compound & theory & remark & energy of the Re_Rh–V_Rh pair relative to the most stable Re state there [eV] \\
\hline
Re diffusion in bulk Rh & DFT-PBEsol & the same calculation in r2SCAN missed its lab check; not relaxed in its magnetic state & 1.99 \\